With r²SCAN, we obtain for polar o-ZrO2 with 3.12% of the cations replaced by Ca and 1.56% of the O sites left vacant as compensation ((111) film at -2% biaxial strain, one quasi-random Zr31CaO63 cell, single domain, axis 1 the long one and 3 along the polarization as counted from fluorite) (remark: not checked against measurements) a d33,eff of a clamped film along the film normal of -4.68 pm/V.
With PBEsol, we obtain for the noncentrosymmetric orthorhombic Pca2₁ polymorph of Hf0.5Zr0.5O2 ((011) film at +3% biaxial strain, one quasi-random Hf16Zr16O64 cell, single domain, axis 1 the long one and 3 along the polarization as counted from fluorite) (remark: not checked against measurements) a d33,eff of a clamped film along the film normal of -3.77 pm/V.
Calculations on titanium-doped wurtzite Al0.75Sc0.25N (12.5% of the cation sites) with 4.17% compensating cation vacancies (stress-free, one quasi-random Al28Sc12Ti6N48 cell, single domain) with r2SCAN+rVV10 (remark: this method missed its lab check; functionals disagree widely) yield an effective piezoelectric coefficient d33,f of a clamped film along c of 24.05 pm/V.
With LDA, we obtain for polar o-Hf0.5Zr0.5O2 with 12.5% of the cations replaced by La and 3.12% of the O sites left vacant as compensation ((001) film at 0% biaxial strain, one quasi-random Hf14Zr14La4O62 cell, single domain, axis 1 the long one and 3 along the polarization as counted from fluorite) (remark: not checked against measurements; the polar phase is strongly distorted) a d33,eff of a clamped film along the film normal of -1.86 pm/V.
Calculations on polar o-Hf0.5Zr0.5O2 with 6.25% of the cations replaced by Lu and 1.56% of the O sites left vacant as compensation ((001) film at -2% biaxial strain, one quasi-random Hf15Zr15Lu2O63 cell, single domain, axis 1 the long one and 3 along the polarization as counted from fluorite) with PBEsol (remark: not checked against measurements) yield a d33,eff of a clamped film along the film normal of -1.78 pm/V.
With LDA, we obtain for wurtzite AlN with B on 8.33% of the cation sites ((0001) film at +1% biaxial strain, one quasi-random Al44B4N48 cell, single domain) (remark: the same calculation in r2SCAN+rVV10 missed its lab check) a d33,eff of a clamped film along the film normal of 5.11 pm/V.
Calculations on Mg/Si co-substituted wurtzite AlN with cation-site fractions of 16.7% Mg and 16.7% Si ((0001) film at 0% biaxial strain, one quasi-random Al32Mg8Si8N48 cell, single domain) with r²SCAN (remark: the same calculation in r2SCAN+rVV10 missed its lab check) yield a d33,eff of a clamped film along the film normal of 4.01 pm/V.
With r2SCAN+rVV10, we obtain for wurtzite GaN with Sc on 41.7% of the cation sites ((0001) film at +1% biaxial strain, one quasi-random Ga28Sc20N48 cell, single domain) (remark: this method missed its lab check) a d33,eff of a clamped film along the film normal of 13.92 pm/V.
Calculations on polar o-HfO2 with 3.12% of the cations replaced by Ba and 1.56% of the O sites left vacant as compensation ((111) film at +1% biaxial strain, one quasi-random Hf31BaO63 cell, single domain, axis 1 the long one and 3 along the polarization as counted from fluorite) with r2SCAN+rVV10 (remark: not checked against measurements) yield a d33,eff of a clamped film along the film normal of -1.93 pm/V.
With LDA, we obtain for Zn/Hf co-substituted wurtzite GaN with cation-site fractions of 16.7% Zn and 16.7% Hf ((0001) film at +2% biaxial strain, one quasi-random Ga32Zn8Hf8N48 cell, single domain) (remark: the same calculation in r2SCAN+rVV10 missed its lab check) a d33,eff of a clamped film along the film normal of 10.35 pm/V.
Calculations on AlN (wurtzite, P6_3mc) ((0001) film at -2% biaxial strain, single domain) with LDA (remark: not checked against measurements) yield a d33,eff of a clamped film along the film normal of 3.00 pm/V.
With r2SCAN+rVV10, we obtain for Zn/Ti co-substituted wurtzite AlN with cation-site fractions of 16.7% Zn and 16.7% Ti ((0001) film at +1% biaxial strain, one quasi-random Al32Zn8Ti8N48 cell, single domain) (remark: this method missed its lab check) a d33,eff of a clamped film along the film normal of 7.09 pm/V.
With r2SCAN+rVV10, we obtain for Ge-doped polar orthorhombic Hf0.5Zr0.5O2 (Pca2₁) with Ge on 6.25% of cation sites ((111) film at 0% biaxial strain, one quasi-random Hf15Zr15Ge2O64 cell, single domain, axis 1 the long one and 3 along the polarization as counted from fluorite) (remark: not checked against measurements) a d33,eff of a clamped film along the film normal of -3.91 pm/V.
With r²SCAN, we obtain for wurtzite AlN with Mg on 25% of the cation sites and Ta on 12.5% of the cation sites ((0001) film at -2% biaxial strain, one quasi-random Al30Mg12Ta6N48 cell, single domain) (remark: the same calculation in r2SCAN+rVV10 missed its lab check) a d33,eff of a clamped film along the film normal of 4.92 pm/V.
Calculations on Ca/Si co-substituted wurtzite AlN with cation-site fractions of 8.33% Ca and 8.33% Si ((0001) film at +1% biaxial strain, one quasi-random Al40Ca4Si4N48 cell, single domain) with PBEsol (remark: the same calculation in r2SCAN+rVV10 missed its lab check) yield a d33,eff of a clamped film along the film normal of 6.35 pm/V.
Calculations on wurtzite AlN with In on 16.7% of the cation sites ((0001) film at 0% biaxial strain, one quasi-random Al40In8N48 cell, single domain) with PBEsol (remark: the same calculation in r2SCAN+rVV10 missed its lab check) yield a d33,eff of a clamped film along the film normal of 4.15 pm/V.